## ordered Hf<sub>0.5</sub>Zr<sub>0.5</sub>O<sub>2</sub> (space group Pc, No. 7), Mg<sub>Hf</sub>-H<sub>i</sub> complex, polar orthorhombic phase, Hf and Zr in alternate (001) planes, charge 0, spin 1/2, about C1 symmetry, nucleus: Mg with 7 O at 2.06 to 2.36 Å and 1 H at 2.14 Å, part of the defect, 2.1 Å from the atom with the most spin
hybrid DFT (HSE06) results
remark: this charge is never the stable one
magnesium-25 quadrupole coupling constant eQV_zz/h: 7.08 MHz
EFG asymmetry parameter η: 0.35
atomic spin population (Voronoi partitioning): -0.005 electrons
local s-channel spin population (PAW-sphere projection): -0.001 electrons
l = 1 component of the spin population in the atom's PAW sphere: -0.001 electrons
integrated d spin density inside the atomic PAW sphere: -0.001 electrons

## rocksalt MgO, N<sub>O</sub>-N<sub>O</sub> complex, charge +1, spin 1/2, about D2h symmetry, nucleus: Mg with 5 O at 2.07 to 2.12 Å and 1 N at 2.25 Å, 2.25 Å from the atom with the most spin, mean of 4 alike
PBEsol on HSE06 geometries results
remark: this charge is never the stable one
magnesium-25 quadrupole coupling constant eQV_zz/h: 3.31 MHz
atomic spin population (Voronoi partitioning): 0.029 electrons

## β-Ga2O3 (space group C2/m), Mg on Ga's site next to Mg on Ga's site, charge +1, spin 3/2, on the Ga site with 6 O at a mean 2.00 Å and the Ga site with 6 O at a mean 2.00 Å, about C1 symmetry, nucleus: Mg with 6 O at 1.97 to 2.15 Å, part of the defect, 2.15 Å from the atom with the most spin
PBEsol on HSE06 geometries results
magnesium-25 quadrupole coupling constant eQV_zz/h: -7.21 MHz
atomic spin population (Voronoi partitioning): -0.006 electrons

## c-BN, Mg<sub>B</sub>-V<sub>N</sub> complex, charge +1, spin 1/2, about C3v symmetry, nucleus: Mg with 3 N at 1.91 Å, part of the defect, 2.48 Å from the atom with the most spin
PBEsol on HSE06 geometries results
magnesium-25 quadrupole coupling constant eQV_zz/h: 5.85 MHz
atomic spin population (Voronoi partitioning): 0.143 electrons

## wurtzite AlN (space group P6<sub>3</sub>mc, No. 186), Mg<sub>Al</sub>-Mg<sub>Al</sub> complex, charge 0, spin 1, about Cs symmetry, nucleus: Mg with 4 N at 1.97 to 2.29 Å, part of the defect, 2.02 Å from the atom with the most spin
DD-PBE0 on HSE06 geometries results
magnesium-25 quadrupole coupling constant eQV_zz/h: 22.8 MHz
atomic spin population (Voronoi partitioning): 0.029 electrons

## wurtzite GaN (space group P63mc), Be on Ga's site next to Mg on Ga's site, charge -1, spin 1/2, about C1 symmetry, nucleus: Mg with 4 N at 2.01 to 2.21 Å, part of the defect, 2.21 Å from the atom with the most spin
DD-PBE0 on HSE06 geometries results
magnesium-25 quadrupole coupling constant eQV_zz/h: 15.2 MHz
atomic spin population (Voronoi partitioning): 0.030 electrons